| Formula | Space group | Theory | E_above_hull [meV per atom] | Cohesive energy [eV per atom] | D$_{calc}$ [g/cm3] | Heat of formation with spin-orbit effects included [eV per atom] |
|---|---|---|---|---|---|---|
| RaBiBS4 | C2/m | r2SCAN+rVV10 | 0.0 | 4.36 | 5.29 | -1.059 |
| Tl$_2$GeOS$_2$ | P-1 | r2SCAN+rVV10 | 58 | 3.75 | 6.44 | -0.739 |